DFT results

- tetragonal SrHfO3 (space group I4/mcm, No. 140), uniaxial ε_[110] = +1.5%, ε_⊥ = 0: HSE06 average distance from each atom to its closest neighbor 2.185 Å, minimum first-shell distance around Hf 2.064 Å, first-shell Hf bond distance (max.) 2.093 Å
- InGaB2As4 (space group Cm, No. 8), P = 2.5 GPa: r²SCANh computed minimum direct energy gap 0.962 eV, median energy of optical transitions 4.973 eV
- Sc2Ru3Co (space group R-3m, No. 166), uniaxial strain ε = -1% along [0001]: PBEsol+DMFT maximum dynamically screened moment of a d shell in the paramagnetic state 0.373 μ_B, largest instantaneous d-electron local moment 1.524 μ_B, quasiparticle mass renormalization 1.349
- Sr3ZrTi2O9 (space group P-3m1, No. 164): r²SCAN directional harmonic mean hole mass ⟨1/m_h*⟩⁻¹ 1.195 m_0
- AuPF6 (space group F-43m, No. 216): SevenNet-0 (machine-learned potential) formation enthalpy -1.9 eV per atom
- AgAu2Al3In (space group Amm2, No. 38): HSE06 formation enthalpy -0.1 eV per atom
- Na2FeBr4 (space group Cmmm), spins 120° spiral: PBEsol highest spin moment of any atom 3.451 μ_B
- SiTa (space group I-4m2): PET-OMat-S (machine-learned potential) mean atomic volume 17 A^3/atom
- HgF (space group F-43m, No. 216): r²SCAN+D3(BJ) D(E) averaged from about 0.2 eV below to about 0.2 eV above E_F 0.388 states/eV per atom, average band velocity magnitude at E_F 6.276 10⁵ m/s, total energy with respect to the I4/mmm structure 469.5 meV per atom
- Ba2PtNiO6 (space group Fm-3m, No. 225): PBEsol crystallographic density D_x 8.143 g cm⁻³, average distance from each atom to its closest neighbor 2.152 Å, a 7.986 Å, average nearest-neighbor distance at the 9-coordinate Ba site 2.824 Å
- C4H3BrN2 (space group P21/c, No. 14), P = 4 GPa: r²SCAN+D3(BJ) (remark: without LO-TO splitting) highest Γ-point phonon frequency 3220 cm-1
- CsK2AsO4 (space group I-42m, No. 121): WC computed bandgap 3.6 eV
- In5N4P (space group R3m), -1% uniaxial strain along [11-20]: r²SCAN avg. transverse strain ε_T 0.310 %
- YV2Fe10 (space group Immm, No. 71): PBE mean atomic volume 13 A^3/atom
- Si13C (space group Imm2), at 5 GPa: PBEsol mean atomic volume 18 A^3/atom
- Nb3MoN2 (space group P3m1, No. 156): MS1 formation enthalpy -0.6 eV per atom